{"compound": "niobium nitride", "space_group": "No. 187", "system": "indium interstitial (Inᵢ)", "method": "RPBE on r2SCAN geometries", "remark": "not checked against measurements; it pushes an atom of Nb off its site", "In defect formation energy (reference: elemental bulk In) [eV]": 13.50}
{"compound": "hydroxyl-terminated hexagonal La₂O₃(0001) with a surface OH density of 10.0 nm⁻²", "system": "surface O atom (bonded to 5 La; 3.3 Å below the adsorbate-free surface's top heavy atom) beside the adsorbed product of the step O-AlCl2* + H2O → O-AlCl(OH)* + HCl (earlier: AlCl3 monomer binds at O-H and loses Cl as HCl), adsorbed at a surface density of 0.83 × 10¹⁴ per cm²", "method": "r2SCAN ΔSCF on r2SCAN+rVV10 geometries", "remark": "its lab check passed, but had no case like this; one of several forms of this termination; the surface is metastable, as it has a lower form; the product may have lower forms; a little less sure, as it converged slowly", "O 1s binding energy (referenced to the vacuum level of the adsorbate-free surface, calibrated to one measured line) [eV]": 531.62}
{"compound": "amorphous GaZnO_x (Ga/Zn = 5/1)", "system": "Ga atom (bonded to 5 O; 2.56 Å from the defect) at an O vacancy (charge +2; the missing O was bonded to 3 Ga; nearest metals Ga at 2.2 Å, Ga at 2.5 Å, Ga at 2.6 Å, Ga at 3.1 Å and Zn at 3.1 Å)", "method": "HSE06 on r2SCAN geometries", "remark": "such values missed their lab check; a learned potential made the glass", "⁷¹Ga quadrupolar coupling constant C_Q [MHz]": 21.4}
{"compound": "amorphous In-Zn oxide (In:Zn = 1:1)", "system": "O atom (bonded to 3 In; 3.25 Å from the defect) at interstitial H (charge -1; as H on metal; nearest metals Zn at 1.6 Å, Zn at 1.6 Å, In at 2.9 Å, In at 2.9 Å and In at 3.2 Å)", "method": "r2SCAN", "remark": "such values missed their lab check; a learned potential made the glass; usually not the lowest form at this charge; includes a lasting rearrangement of the glass", "¹⁷O C_Q [MHz]": 5.43, "quadrupolar asymmetry": 0.30}
{"compound": "aluminum nitride", "system": "germanium incorporated on the aluminum sublattice adjacent to titanium incorporated on the aluminum sublattice (Ge_Al–Ti_Al), net charge -1, electron spin 1/2, roughly Cs local symmetry", "method": "r2SCAN on HSE06 geometries", "total spin population on the Al atoms [electrons]": 0.06, "total spin population on the Ge atoms [electrons]": 0.04, "total spin population on the N atoms [electrons]": 0.10, "total spin population on the Ti atoms [electrons]": 0.80}
{"compound": "clean Mo(110)", "system": "band of the bend of CH bonded to two C and two Mo (mixed with the C-C stretch of CH bonded to two C and Mo; the highest in wavenumber of 7 such; one mode per cell) at the reacting site before the step C5H5* → C5H4* + H* (earlier: Cp is adsorbed alone), slab model with a cell area of 1.1 nm²", "method": "rev-vdW-DF2", "remark": "such values missed their lab check in r2SCAN+rVV10", "vibrational frequency in the harmonic approximation [1/cm]": 1319}
{"compound": "Pt(CH₃)₂(CO)* on Pt(111)", "method": "rev-vdW-DF2", "minimum Pt(ads)-Pt(surf) bond distance [Å]": 2.63, "smallest bond length between C of the adsorbate and Pt of the surface [Å]": 1.97, "longest Pt-C bond length in the adsorbate [Å]": 2.08, "C–O bond length in the adsorbate [Å]": 1.18}
{"compound": "a-SiO₂ on a-InGaZnO₄ (model 2)", "system": "added N atom (bonded to 1 Ga at 1.90 Å, 1 Zn at 1.92 Å and 2 In at 2.07 to 2.36 Å; 1.6 Å into the amorphous InGaZnO4 from the interface) at an O vacancy with 2 N in place of 2 O beside it (charge 0; 2.6 Å into the amorphous InGaZnO4 from the interface) in a stack", "method": "PBEsol ΔSCF on HSE06 geometries", "remark": "atoms' shifts narrowly missed their lab check; one small model of the interface; includes a wider rearrangement of the stack; atoms move off their sites", "N 1s core-level binding energy referenced to the a-InGaZnO₄ VBM (calibrated against one experimental line) [eV]": 395.22}
{"compound": "SiH₂I₂* dissociation to SiHI₂* + H* on the Co/Si termination of CoSi(100), Cp-precovered at 1.9 nm⁻²", "system": "periodic surface cell of 1.56 square nanometres", "method": "r2SCAN+rVV10//rev-vdW-DF2", "remark": "the same calculation in rev-vdW-DF2 missed its lab check on clean surfaces' barriers; it may split as it lands; the slab's lower magnetic state isn't used", "E_TS − E_IS, with the adsorbed reactant as initial state [eV]": 0.44}
{"compound": "cristobalite-like germanium diselenide", "space_group": "No. 122", "system": "lithium incorporated on the germanium sublattice (Li_Ge)", "method": "DD-RSH-CAM", "remark": "this charge state isn't settled", "minimum Li–Se interatomic distance in charge state +3 [Å]": 2.58, "lithium displacement from the lattice site in the +3 charge state [Å]": 2.54, "minimum Li–Se interatomic distance in charge state +1 [Å]": 2.54, "lithium displacement from the lattice site in the +1 charge state [Å]": 2.14, "minimum Li–Se interatomic distance in charge state 0 [Å]": 2.49, "lithium displacement from the lattice site in the 0 charge state [Å]": 2.09}
{"compound": "niobium disilicide", "space_group": "No. 180", "system": "palladium incorporated on the niobium sublattice (Pd_Nb)", "method": "PBEsol on r2SCAN geometries", "remark": "not checked against measurements", "Pd impurity formation energy, referenced to bulk Pd and bulk Nb [eV]": 1.79}
{"compound": "reaction Ni(dmap)2* → Ni(dmap)* + dmap* on Ni/Si-terminated NiSi(111) precovered with 10.4 O per nm²", "system": "1.54 nm² cell, dmap: 1-dimethylamino-2-propoxide", "method": "harmonic transition-state theory on rev-vdW-DF2", "remark": "this method missed its lab check on clean surfaces' barriers; the layer has a lower arrangement that the search missed; the barrier may be far too high, as the path may not begin at the reactant's lowest pose; the surface itself rearranges; counts from the reactant's rearranged layer; the top may be too high, as its layer is in a higher form than the reactant's; may include a further rebuilding of the surface; a lower path may have been missed; any barrier to entering the layer is left out", "log10 of the probability of reaction per impinging gas molecule at 300 °C, provided the layer does not block it": 0.0}
{"compound": "corundum (alumina)", "system": "yttrium incorporated on the aluminum sublattice adjacent to a hydrogen interstitial (Y_Al–Hᵢ), charge 0, spin 1/2, about C1 symmetry, nucleus: O with 3 Al at 1.83 to 1.96 Å, 1 H at 2.00 Å and 1 Y at 2.07 Å, 2.0 Å from the atom with the most spin", "method": "r2SCAN on HSE06 geometries", "remark": "this charge is never the stable one; in a test radical the isotropic part was over 25% off the all-electron value", "isotropic hyperfine interaction with the oxygen-17 nucleus [MHz]": -49.9, "¹⁷O anisotropic hfi parameter (A∥ − a)/2 [MHz]": -8.54}
{"compound": "FE Hf₀.₅Zr₀.₅O₂(001) (Pca2_1) between Si-terminated CoSi₂(001) plates with no voltage across them", "system": "8 cation planes thick, ordered alloy, fluorite-type CoSi2 strained to fit the film, abrupt single-domain model, polarization counted from cubic fluorite, with 1/2 N added for each outermost cation at its top interface", "method": "RPBE on r2SCAN+rVV10 geometries", "remark": "not checked against measurements; the electrode is strained by up to 5.1%", "difference in average electron barrier height of the two interfaces (polarization up minus down) [eV]": -0.13, "energy difference between polarization states (up minus down) [J m-2]": 0.44}
{"compound": "O vacancy with added 2 H near the interface of SiO2 on Si(001) (model 3)", "system": "d_int = 5.6 Å (in a-SiO₂, from interface #1)", "method": "HISS", "remark": "one site in one model; includes a wider rearrangement of the stack; not checked against measurements", "passivation energy relative to H₂ molecules (negative if exothermic) with the Fermi level at Si midgap [eV]": -1.65}
{"compound": "H_i in a-In-Si-O (In:Si = 5:1)", "system": "Δμ = 0 relative to ½H₂, E_F = CBM, sample 3 with 155 atoms", "method": "HSE06", "remark": "a learned potential made the glass; not checked against measurements", "defect formation energy at the lowest-energy site, q = +1 [eV]": -1.34, "formation energy E_f at the most favorable site for charge -1, with the -1 state restricted to the hydride [eV]": 0.23}